Computed values

| Formula | Space group | Theory | Largest atomic moment [μB] | Magnetisation [T] | Lead of parallel spins over the best other order [meV per magnetic atom] |
|---|---|---|---|---|---|
| SrMn2Sb2 | P-3m1 | r²SCAN | 4.26 | 0.00 | -220.1 |
| monoclinic Co₂Mn₂O₈H₃ | Pm | r2SCAN+rVV10 | 3.18 | 0.00 | -44 |